DFT results

Within r2SCAN, PdCu12Au3 in P4/mmm, #123 is found to have a C11 of 209 GPa, a C12 of 137 GPa, a C13 of 144 GPa, a C33 of 206 GPa, a C44 of 86.4 GPa and a C66 of 77.5 GPa.

Mg2ZnGa3 in Cm was studied in r2SCAN, where its C44 equals 15.7 GPa, its C55 equals 33.1 GPa, its C66 equals 32.1 GPa, its C15 equals 14.5 GPa, its C25 equals 12.0 GPa and its C35 equals -11.9 GPa.

Ta3CoN in P-1, #2 was studied in r2SCAN, where its C44 equals 125 GPa, its C55 equals 87.4 GPa, its C66 equals 124 GPa, its C14 equals -5.5 GPa, its C15 equals 2.0 GPa and its C16 equals 39.4 GPa.

lithium hydrazinium fluoroberyllate in Pna21, #33 was studied in r2SCAN, where its C44 equals 20.8 GPa, its C55 equals 13.6 GPa and its C66 equals 20.5 GPa.

CaPt3P in P4mm, #99 was studied in r2SCAN, where its C11 equals 210 GPa, its C12 equals 110 GPa, its C13 equals 130 GPa, its C33 equals 267 GPa, its C44 equals 59.6 GPa and its C66 equals 76.7 GPa.

LuBiO3 in C2/c was studied in r2SCAN, where its C11 equals 149 GPa, its C12 equals 30.7 GPa, its C13 equals 67.1 GPa, its C22 equals 108 GPa, its C23 equals 48.5 GPa and its C33 equals 184 GPa.

Ba2PdIn2 in C2/m, #12 was studied in r2SCAN, where its C44 equals 14.7 GPa, its C55 equals 16.2 GPa, its C66 equals 8.6 GPa, its C15 equals -0.3 GPa, its C25 equals 5.2 GPa and its C35 equals -1.5 GPa.

Sr(BF4)F in C2/c, #15 was studied in r2SCAN (remark: elastically unstable), where its C44 equals -2.7 GPa, its C55 equals 28.5 GPa, its C66 equals 2.1 GPa, its C15 equals -18.3 GPa, its C25 equals -1.3 GPa and its C35 equals 7.5 GPa.

Within r2SCAN, KIn5S8 in C2/m is found to have a C44 of 17.3 GPa, a C55 of 15.7 GPa, a C66 of 10.1 GPa, a C15 of -2.7 GPa, a C25 of 2.0 GPa and a C35 of 1.1 GPa.

Within r2SCAN, Ba3AlN3 in P21/c, #14 is found to have a C46 of 1.9 GPa.

Within r2SCAN, MnAu5Zn6 in Immm, #71 is found to have a C11 of 152 GPa, a C12 of 116 GPa, a C13 of 95.7 GPa, a C22 of 141 GPa, a C23 of 116 GPa and a C33 of 155 GPa.

CsFeI3 in C2/c, #15 was studied in r2SCAN+U+rVV10, where its C44 equals 2.4 GPa, its C55 equals 2.3 GPa, its C66 equals 9.6 GPa, its C15 equals -0.5 GPa, its C25 equals 0.2 GPa and its C35 equals 1.9 GPa.

Within r2SCAN, LuPdGa2 in Cmcm, #63 is found to have a C11 of 195 GPa, a C12 of 70.2 GPa, a C13 of 101 GPa, a C22 of 202 GPa, a C23 of 66.9 GPa and a C33 of 155 GPa.

Within r2SCAN+rVV10, SrY2S4 in Cmcm, #63 is found to have a C11 of 140 GPa, a C12 of 43.5 GPa, a C13 of 37.1 GPa, a C22 of 108 GPa, a C23 of 55.2 GPa and a C33 of 106 GPa.

Y3TaN4 in Cmmm, #65 was studied in r2SCAN, where its C11 equals 399 GPa, its C12 equals 101 GPa, its C13 equals 133 GPa, its C22 equals 445 GPa, its C23 equals 92.1 GPa and its C33 equals 388 GPa.

Sr3LaCr2O8 in Amm2 was studied in r2SCAN+U, where its C44 equals 79.4 GPa, its C55 equals 79.3 GPa and its C66 equals 97.4 GPa.

Sr6TeSe5 in C2/m was studied in r2SCAN+rVV10, where its C44 equals 37.6 GPa, its C55 equals 37.8 GPa, its C66 equals 29.5 GPa, its C15 equals -11.5 GPa, its C25 equals 11.4 GPa and its C35 equals -0.1 GPa.

Within r2SCAN+U, layered Li2MnO3 in C2/m, #12 is found to have a C46 of -12.7 GPa.

CsSmS2 in R-3m, #166 was studied in r2SCAN+rVV10, where its C11 equals 84.6 GPa, its C12 equals 23.8 GPa, its C13 equals 26.9 GPa, its C33 equals 87.4 GPa, its C44 equals 26.8 GPa and its C14 equals 10.5 GPa.

Within r2SCAN+U, CoB4O7 in Cmcm is found to have a C11 of 466 GPa, a C12 of 160 GPa, a C13 of 143 GPa, a C22 of 354 GPa, a C23 of 121 GPa and a C33 of 458 GPa.

Within r2SCAN+rVV10, La4As3Se in I4/mmm, #139 is found to have a C11 of 175 GPa, a C12 of 23.0 GPa, a C13 of 23.1 GPa, a C33 of 175 GPa, a C44 of 30.2 GPa and a C66 of 30.5 GPa.

Sr2LaMoO6 in P21/c, #14 was studied in r2SCAN+U, where its C11 equals 196 GPa, its C12 equals 116 GPa, its C13 equals 74.9 GPa, its C22 equals 214 GPa, its C23 equals 76.6 GPa and its C33 equals 217 GPa.

Within r2SCAN, BiCuPtS3 in P212121, #19 is found to have a C44 of 19.9 GPa, a C55 of 39.7 GPa and a C66 of 41.8 GPa.

Within r2SCAN+U, double perovskite Ca2FeIrO6 is found to have a C11 of 257 GPa, a C12 of 141 GPa, a C13 of 114 GPa, a C22 of 277 GPa, a C23 of 120 GPa and a C33 of 301 GPa.

Within r2SCAN+rVV10, InAsSe3 in Cmc21, #36 (remark: elastically unstable) is found to have a C44 of -6.5 GPa, a C55 of 31.9 GPa and a C66 of 19.9 GPa.

Within r2SCAN, Ba2Pd6AuBi in R-3, #148 is found to have a C15 of 4.0 GPa.

Within r2SCAN+U, SrTi11O20 in P-1, #2 is found to have a C24 of 3.5 GPa, a C25 of -0.2 GPa, a C26 of 13.6 GPa, a C34 of 5.4 GPa, a C35 of -3.6 GPa and a C36 of 4.9 GPa.

V6MoGe in Cmmm, #65 was studied in r2SCAN, where its C44 equals 77.4 GPa, its C55 equals 64.7 GPa and its C66 equals 75.2 GPa.

Ba2Nd2Cu2Ti2O11 in P4/mmm, #123 was studied in r2SCAN, where its C11 equals 307 GPa, its C12 equals 119 GPa, its C13 equals 83.4 GPa, its C33 equals 189 GPa, its C44 equals 71.3 GPa and its C66 equals 113 GPa.

euclase (BeAlSiO4(OH)) was studied in r2SCAN, where its C11 equals 296 GPa, its C12 equals 86.4 GPa, its C13 equals 104 GPa, its C22 equals 263 GPa, its C23 equals 81.8 GPa and its C33 equals 326 GPa.

Y3Mg2Pd2CuAl in Amm2, #38 was studied in r2SCAN, where its C11 equals 99.7 GPa, its C12 equals 69.9 GPa, its C13 equals 72.3 GPa, its C22 equals 112 GPa, its C23 equals 48.7 GPa and its C33 equals 103 GPa.

CsTm(SeO3)Cl2 in P21/c was studied in r2SCAN, where its C11 equals 101 GPa, its C12 equals 21.7 GPa, its C13 equals 10.2 GPa, its C22 equals 99.1 GPa, its C23 equals 5.8 GPa and its C33 equals 28.5 GPa.